Computed values

monoclinic ZrO2(010) between TiN(001) electrodes with 5.5 more O per nm², model's 26 N atoms bonded to five Ti in the electrode in a stack; PBEsol on r2SCAN geometries (remark: atoms' shifts narrowly missed their lab check; one small model of the interface); average initial-state N 1s chemical shift from the mean binding energy in the electrode interior: -0.66 eV; min. initial-state N 1s BE shift vs. the mean BE inside the electrode: -0.83 eV; maximum initial-state ΔE$_{B}$(N 1s) relative to the mean E$_{B}$ inside the electrode: -0.27 eV
W (Im-3m), Al on W's site; DFT (PBEsol) (remark: this method missed its lab check); elastic dipole P, with P$_{ij}$ = P δ$_{ij}$ (positive for expansion of the host): -2.8 eV
zinc-blende Si$_{0.5}$Ge$_{0.5}$, Hf hopping between interstitial positions, an ordered alloy, path: the lowest for long-range travel, charge 0; DFT (PBEsol) (remark: a change of spin could lower the barrier; not checked against measurements); activation energy for migration: 1.92 eV; migration volume (positive if pressure raises the barrier): 12.6 Å3; strain derivative of the migration barrier for biaxial strain in the (001) plane (tensile positive), minimum over orientations: -94 meV/%; dE_m/dε for in-plane biaxial strain, (001) plane (ε > 0 in tension, max. over orientations): -48 meV/%; lower limit over orientations of the slope of hopping barrier versus tensile strain, uniaxial loading along [110]: -99 meV/%; maximum strain derivative of the migration barrier over orientations, uniaxial stress along [110] (tensile strain positive): 8 meV/%
gaseous RhH(CO)3⁺, doublet, cation of: tricarbonylhydridorhodium; ωB97X-D3(BJ); Hirshfeld charge on Rh: 0.49 e; Hirshfeld charge on H: -0.02 e; minimum Hirshfeld charge on a single CO ligand: 0.17 e; most positive Hirshfeld charge on a single CO ligand: 0.18 e; unpaired spin population on rhodium from Hirshfeld analysis: 0.97; unpaired spin population on hydrogen from Hirshfeld analysis: 0.00
TaN(001)/amorphous Al$_{2}$O$_{3}$/TaN(001) with an excess of 4.8 O atoms nm⁻², O atom (bonded to 1 Al at 1.75 Å and 1 Ta at 1.86 Å with an angle of 132°; 3.4 Å from the defect's centre; 2.0 Å into the amorphous Al2O3 from the electrode's outer plane) at an O vacancy (2.0 Å into the amorphous Al2O3 from the electrode's outer plane) in a stack; PBEsol ΔSCF on r2SCAN geometries (remark: atoms' shifts narrowly missed their lab check; one small model of the interface; the stack has a lower, rebuilt form; a lower structure may be missing; the shift's zero is unsure by a few tenths of an eV); O 1s XPS chemical shift from the mean binding energy 3–5.5 Å from the metal electrode in defect-free amorphous Al$_{2}$O$_{3}$: -1.12 eV; O 1s core-level shift in the initial-state approximation, referenced to the average over sites 3–5.5 Å from the metal in defect-free a-Al$_{2}$O$_{3}$: 0.27 eV; final-state component of the O 1s CLS vs. the mean line in defect-free a-Al$_{2}$O$_{3}$ at 3–5.5 Å from the metal: -1.39 eV
post-reactive complex for ReF$_{6}$ + Al(CH$_{3}$)$_{3}$ → Re(CH$_{3}$)F$_{5}$ + Al(CH$_{3}$)$_{2}$F (ligand exchange, gas phase), multiplicity = 2; r2SCAN-D4//ωB97X-D3(BJ) (remark: not checked against measurements; strong spin-orbit coupling is left out); ΔH(298 K) relative to separated reactants: -193.0 kJ/mol
O vacancy in amorphous In–Ga–Zn–O with a cation ratio In:Ga:Zn of 2:1:3, independent structural model 2 with 162 atoms; r2SCAN + transition-state theory (remark: a learned potential made the glass; not checked against measurements; corrected for the glass's own relaxation); E$_{a}$ of defect diffusion in charge state +2, 100–400 °C: 0.79 eV; lg(D$_{0}$ / cm² s⁻¹), charge state +2, Arrhenius fit over 100–400 °C: -0.7
reaction Cu(acac)2* → Cu(acac)* + acac* on Al-terminated θ-CuAl2(001) precovered with 21.9 Cu per nm², 1.83 nm² cell, acac: acetylacetonate; rev-vdW-DF2 (remark: this method missed its lab check on clean surfaces' barriers; the surface itself rearranges; the layer rearranges into a lower form than its reference; an adsorbed state may be short-lived; it may split as it lands; the barrier may be far too high, as the path may not begin at the reactant's lowest pose; counts from the reactant's rearranged layer; the layer is metastable); transition-state energy relative to the adsorbed reactant: 0.38 eV
SiGe (space group F-43m) doped with 7.3×10²⁰ cm⁻³ Sb occupying 3.12% of the Ge sublattice, non-SOC calculation, ordered alloy host at its undoped r2SCAN lattice constants, periodic neutral impurity array; TASK on r2SCAN geometries (remark: the same calculation in HSE06 missed its lab check); theoretical band-gap change ΔE$_{g}$ for jellium electron doping of the pure host to the same carrier concentration: -0.025 eV; optical effective mass of the undoped host with the same number of electrons added in a jellium background: 0.352 mₑ; unscreened free-carrier plasma energy of the undoped crystal with as many electrons and a uniform neutralising background: 1.69 eV
NO adlayer on the Mo(110) surface, supercell area of 1.12 nm²; RPBE//rev-vdW-DF2 (remark: lies above a mixture of thinner and denser layers in rev-vdW-DF2); E$_{ads}$ per adsorbate at 16.0 nm⁻² (average, negative = bound): -1.48 eV
Ta(NH$_{2}$)I$_{2}$* + H* → Ta(NH$_{2}$)I* + HI* on the N-terminated ε-TaN(10$\bar{1}$1) surface; r2SCAN+rVV10//rev-vdW-DF2 (remark: the same calculation in rev-vdW-DF2 missed its lab check; a much lower path may exist; no saddle, and the path may rise further); proposed-path barrier height with the reactants adsorbed far apart as the zero of energy: 3.03 eV
freestanding (101)-oriented HfO$_{2}$ thin film 8 cation layers thick, cut from the ferroelectric orthorhombic Pca2_1 phase, P ∥ c, 3 HF(ads) per face, 36 Å² cell; r2SCAN+rVV10 (remark: not checked against measurements; it may have no barrier to the lower form; only metastable); effective coordination number CN_eff for cation plane 1, starting from the surface with positive polarization charge: 6.2; effective coordination number CN_eff for cation plane 2, starting from the surface with positive polarization charge: 6.8; effective coordination number CN_eff for cation plane 3, starting from the surface with positive polarization charge: 6.7; effective coordination number CN_eff for cation plane 4, starting from the surface with positive polarization charge: 6.6; effective coordination number CN_eff for cation plane 5, starting from the surface with positive polarization charge: 6.5; effective coordination number CN_eff for cation plane 6, starting from the surface with positive polarization charge: 6.1